Calculated properties

compound & space group & system & method & remark & result & observed \\
\hline
1T-hafnium(IV) selenide & P-3m1 & (0001) plane strained biaxially by -3% & DFT (LDA) & - & lowest ω$_{opt}$(Γ) (< 0 if imaginary) 113.7 cm-1 & - \\
ordered InGa$_{0.5}$Al$_{0.5}$O$_{3}$ & P-6m2 & (0001) plane strained biaxially by -1% & DFT-r2SCAN & - & E(ε) − E(0) 2.606 meV per atom; mean in-plane stress (negative in compression) -3.696 GPa & - \\
titanium aluminum nitride (Ti$_{4}$AlN$_{3}$) & P6$_{3}$/mmc & (0001) plane strained biaxially by +2% & GFN1-xTB (tight binding) & - & lowest ω$_{opt}$(Γ) (< 0 if imaginary) 58.54 cm-1 & - \\
SnGeSi4N8 & Pm & -3% biaxial strain in the (001) plane & DFT-PBE & - & calculated energy gap 2.61 eV & - \\
rhombohedral molybdenum(IV) sulfide & - & uniaxial strain ∥ [0001]: +2% & DFT (LDA) & - & calculated energy gap 0.80 eV & - \\
TiNiCuAl intermetallic & P4mm & - & DFT-PBE & - & lattice parameter a 2.878 Å; c lattice constant 6.477 Å; ρ 6.100 g/cm³; nearest-neighbor distance averaged over all atoms 2.543 Å; shortest bond length from Al to its first coordination sphere 2.495 Å; longest center-to-vertex distance in the Al coordination polyhedron 2.566 Å & - \\
ordered Sn$_{0.25}$Si$_{0.75}$C & P-43m & - & PBE+D3 & - & V/N 11.7 Å3/atom & - \\
AlSb & F-43m & +3% biaxial strain in the (111) plane & DFT-PBEsol & - & lattice parameter a 6.260 Å; ρ 4.033 g/cm³; nearest-neighbor distance averaged over all atoms 2.676 Å; shortest bond length from Sb to its first coordination sphere 2.676 Å; longest center-to-vertex distance in the Sb coordination polyhedron 2.723 Å; relative change in the (111) interplanar spacing -1.619 % & unstrained AlSb (sphalerite, F-43m): density 4.218 g/cm³; unstrained AlSb (zincblende, F-43m): a = 6.136 Å (298 K) \\
Cd$_{3}$Ga intermetallic & R-3m & - & LAK & - & mean density of states in a window of roughly ±0.2 eV centred on E$_{F}$ 0.363 states/eV per atom; mean Fermi speed 9.090 10⁵ m/s & - \\
MgGeSn$_{4}$O$_{6}$ & P4mm & at 4.5 GPa & HSE06@PBE & - & calculated energy gap 0.52 eV & - \\
ordered Ge$_{0.8125}$Si$_{0.1875}$ & Cm & uniaxial strain ∥ [010]: -1.5% & DFT-PBEsol & doubtful: the gap is so narrow that the bands may be crossed or inverted & calculated energy gap 0.05 eV & - \\
scandium gallium nitride (Sc$_{5}$GaN$_{6}$) & C2/m & - & MACE-MPA-0 (machine-learned potential) & - & V/N 11.2 Å3/atom & - \\
SrNi$_{5}$ intermetallic & P6/mmm & - & PET-OMat-S (machine-learned potential) & - & bulk modulus K 114 GPa & - \\
ordered YIn$_{0.5}$Ga$_{0.5}$O$_{3}$ & P-6m2 & (10-10) plane strained biaxially by +0.5% & DFT-PBEsol & - & electron effective mass m* 0.37 m_e & - \\
Tl2Cs2I3Cl3 & No. 160 & (0001) plane strained biaxially by +1%, remaining dimensions unchanged & HSE06@PBE & - & calculated energy gap 1.17 eV & - \\
hafnium zirconium niobium oxide (HfZr$_{2}$Nb$_{2}$O$_{10}$) & R-3m & - & MACE-MPA-0 (machine-learned potential) & - & elastic constant C$_{44}$ 151.6 GPa & - \\
AlCu3 & Pmm2 & - & DFT-PBEsol & - & ρ 7.475 g/cm³; nearest-neighbor distance averaged over all atoms 2.525 Å; lattice parameter a 2.748 Å; b-axis lattice constant 4.128 Å; c lattice constant 4.262 Å; average of the 12 shortest interatomic distances from the Al site 2.585 Å & - \\
CaMn$_{2}$Pb$_{2}$ intermetallic & I4/mmm & AFM stacking of FM (100) layers & DFT-PBE & - & magnetization M 0.00 μ_B/atom & - \\
AlMoN2 & R-3m & - & DFT (LDA) & - & mean density of states in a window of roughly ±0.2 eV centred on E$_{F}$ 0.288 states/eV per atom; mean Fermi speed 6.238 10⁵ m/s & - \\
Ga$_{3}$B$_{2}$N$_{5}$ & I-4m2 & applied [001]–[110] shear of +3% & DFT (LDA) & - & calculated direct band gap 2.952 eV & - \\
LuZnSn & Ima2 & - & DFT-r2SCAN & doubtful: it includes the strain energy of another functional's geometry & enthalpy of formation -0.41 eV per atom & - \\
ordered AlAs$_{0.5}$P$_{0.5}$ & R-3m & - & DFT-PBE & - & V/N 17.5 Å3/atom & - \\
Co2PtNi2 & R-3m & - & PET-OMat-S (machine-learned potential) & - & enthalpy of formation 0.04 eV per atom & - \\
orthorhombic magnesium silicon nitride & Pna2$_{1}$ & - & DFT (LDA) & - & hole effective mass (harmonic mean over directions) 1.321 m_e & - \\